First-principles data

crystal; system; functional; remark; quadrupole coupling C_Q of ⁷¹Ga [MHz]
amorphous form of InGaZnO4; "Ga atom (bonded to 4 O; 1.62 Å from the defect) at an O vacancy (charge +2; the missing O was bonded to 2 Ga and 1 Zn; nearest metals Ga at 1.6 Å, Zn at 1.9 Å, Zn at 2.5 Å, Ga at 2.8 Å and Zn at 3.1 Å)"; LAK on r2SCAN geometries; "such values missed their lab check; a learned potential made the glass; includes a lasting rearrangement of the glass"; -15.2